1. monoclinic Ba<sub>2</sub>PrRuO<sub>6</sub> (space group C2/m): r²SCAN average Bader volume of Ba 23.4 Å3, average Bader volume of Pr 16.2 Å3, average Bader volume of Ru 9.7 Å3, average Bader volume of O 13.8 Å3
2. pyrochlore Tm<sub>2</sub>Ru<sub>2</sub>O<sub>7</sub>: r²SCAN average spin moment m<sub>s</sub> per Ru site including the moments it induces 1.87 Bohr magnetons
3. ZrAuZn3 (space group P21/m): r²SCAN volume per atom 16.2 Å^3/atom
4. SrPdAg4 (space group F-43m): r²SCAN λ at the reflectance dip 410 nm, reflectivity at the dip 46 %